When the Si_2Ge≡Ge• dangling bond with added F, near the SiO<sub>2</sub>/relaxed Si<sub>0.5</sub>Ge<sub>0.5</sub>(001) interface (distance from interface 1 into the Si<sub>0.5</sub>Ge<sub>0.5</sub>: 0.9 Å) is calculated with r2SCAN (remark: one site in one model; shallow levels aren't counted; a lower structure may be missing), the lowest-energy charge state over the entire Si<sub>0.5</sub>Ge<sub>0.5</sub> bandgap is 0.00 e.